First-principles data

clean Co(0001), surface Co atom (bonded to H and 9 Co; level with the adsorbate-free surface's top heavy atom; one of 3 alike) beside the adsorbed product of the step aniline → NHPh* + H* (aniline dissociates at a bond to H), coverage 1.19 per nm² by RPBE ΔSCF on r²SCAN+rVV10 geometries (remark: its lab check passed, but had no case like this; its calibration, in a metal, may not carry over; the product may have lower forms; about the mean of a spin-split line) -> cobalt 2p3/2 electron binding energy below the Fermi level after calibration against a single experimental peak 778.17 eV
bare CoSi2(111), ending in a Si-Co-Si trilayer, surface Co atom (bonded to 7 Si, and to S of the adsorbate; 0.4 Å below the adsorbate-free surface's top heavy atom) beside reacted SF4 (split into FS (on Co and Si) and 3 × F (on Si)), coverage 0.91 per nm² by RPBE ΔSCF on r²SCAN+rVV10 geometries (remark: its lab check passed, but had no case like this; its calibration, in a metal, may not carry over; other products may be lower) -> cobalt 2p3/2 electron binding energy below the Fermi level after calibration against a single experimental peak 778.72 eV